{"formula": "BeCu2SiTe4", "sg": "I-42m", "case": "Sb substituting for Te, 1 in 16", "xc": "r2SCAN+D4", "remark": "doubtful", "substitutional energy [eV]": 0.75}
{"formula": "TiNbMo", "sg": "P3m1", "case": "Ta_Mo, substituted fraction x = 1/9", "xc": "DFT (PBEsol)", "substitutional energy [eV]": 0.27}
{"formula": "Cd2Hg2Se3Te", "sg": "P1", "case": "Bi_Hg (next to 2 Se and 2 Te), substituted fraction x = 1/8", "xc": "DFT (PBEsol)", "substitutional energy [eV]": 1.05}
{"formula": "Sb2Se2Te", "sg": "R3m", "case": "Fe_Sb (next to 3 Se and 3 Te), substituted fraction x = 1/14", "xc": "r2SCAN+rVV10", "substitutional energy [eV]": 0.41}
{"formula": "Sc5SbSe4", "sg": "C2/m", "case": "Te_Se (site 1 of 2), substituted fraction x = 1/12", "xc": "DFT (r2SCAN)", "substitutional energy [eV]": 1.04}
{"formula": "RuSn2", "sg": "I4/mcm", "case": "Bi_Ru, substituted fraction x = 1/8", "xc": "DFT (r2SCAN)", "substitutional energy [eV]": 2.30}
{"formula": "TiAgCu4", "sg": "F-43m", "case": "Zn_Cu, substituted fraction x = 1/16", "xc": "r2SCAN+SOC", "remark": "doubtful: it includes the strain energy of another functional's geometry", "substitutional energy [eV]": -0.32}
{"formula": "NaCl-type tin(II) selenide", "case": "Li_Sn, substituted fraction x = 1/16", "xc": "SevenNet-l3i5 (machine-learned potential)", "substitutional energy [eV]": -1.34}